| Formula | Case | Method | CN_eff(H) | Mean H bond length [Å] |
|---|---|---|---|---|
| tetragonal (P42/nmc) HfO2 with Sc on 6.25% of the cation sites and H on 3.12% of the anion sites | stress-free, one quasi-random Hf30Sc2O62H2 cell | r2SCAN+rVV10 | 2.1 | 2.038 |